Relaxed structures from a DFT study of the aqueous cleavage of the Si-C bond of Si(OH)F2-CH2SiH3 (a cluster model of SiC or SiCO) by water (helped by NH3); 3 further explicit waters

They can include metastable forms and fragments. Learned potentials proposed many of the starting structures.

The reactants' complex (1 C, 2 F, 17 H, 1 N, 5 O and 2 Si atoms, singlet), relaxed in B3LYP-D4 in a continuum of water:
28
pbc="F F F"
O 0.701 -0.254 -0.798
Si 1.524 -1.557 -0.467
F 2.87 -1.202 0.382
F 2.168 -2.208 -1.815
C 0.631 -2.891 0.441
Si -0.239 -2.377 2.022
O -2.946 1.115 0.546
N -0.152 1.675 0.957
O 1.571 1.771 -2.285
O 0.704 3.84 -0.722
O -1.882 -0.389 -1.474
H -2.139 -1.323 -1.466
H 1.338 -3.707 0.675
H -0.132 -3.311 -0.238
H -0.839 -3.558 2.695
H 0.714 -1.739 2.968
H -1.323 -1.404 1.733
H -2.649 0.511 -0.183
H -3.316 0.528 1.222
H 0.215 1.619 1.91
H -1.189 1.583 0.967
H 1.136 1.705 -3.148
H 1.058 3.156 -1.346
H -0.91 -0.385 -1.241
H 0.126 2.575 0.517
H 0.235 0.891 0.365
H 1.25 0.977 -1.766
H 1.476 4.359 -0.451

The products' complex (1 C, 2 F, 17 H, 1 N, 5 O and 2 Si atoms, singlet), relaxed in B3LYP-D4 in a continuum of water:
28
pbc="F F F"
O 0.953 -1.686 -0.422
Si -0.074 -1.225 -1.679
F -0.566 0.112 -0.741
F 0.452 -2.564 -2.626
C -1.108 -0.147 2.77
Si -2.275 -1.425 2.067
O 0.482 -0.151 -2.855
N 0.829 2.361 0.375
O 1.179 2.424 -2.41
O -1.637 -1.821 -1.756
O 2.305 0.094 1.114
H 1.462 -2.487 -0.614
H -0.59 -0.541 3.659
H -1.658 0.762 3.065
H -1.542 -2.639 1.62
H -3.033 -0.892 0.904
H -3.27 -1.851 3.09
H -0.15 2.135 0.576
H 0.891 -0.583 -3.619
H 1.428 1.561 0.697
H 0.943 2.473 -0.662
H 1.092 3.224 0.86
H 0.554 2.989 -2.888
H 0.901 1.494 -2.618
H -0.352 0.13 2.021
H -2.275 -1.28 -1.269
H 3.218 0.111 0.788
H 1.842 -0.579 0.552

An intermediate (1 C, 2 F, 17 H, 1 N, 5 O and 2 Si atoms, singlet), relaxed in B3LYP-D4 in a continuum of water:
28
pbc="F F F"
O 0.728 2.071 -1.33
Si -0.61 1.267 -0.678
F -1.614 1.856 -1.976
F 0.487 0.591 0.505
C -1.678 2.063 0.64
Si -3.114 1.007 1.197
O 3.033 0.609 -1.617
N 1.493 -1.782 -1.282
O -0.923 -0.328 -1.161
O 1.718 -3.119 1.222
O 0.189 -1.218 2.464
H 0.515 2.584 -2.123
H -2.102 3.007 0.258
H -1.077 2.3 1.533
H -3.94 1.711 2.217
H -4.01 0.665 0.06
H -2.652 -0.268 1.808
H 2.247 1.195 -1.485
H 0.227 -0.53 1.761
H 0.537 -1.361 -1.273
H 1.583 -2.431 -2.07
H 2.178 -1.003 -1.386
H 3.634 0.827 -0.889
H -1.518 -0.385 -1.922
H 2.594 -3.101 1.636
H 1.171 -2.481 1.747
H 1.655 -2.293 -0.386
H -0.75 -1.451 2.53
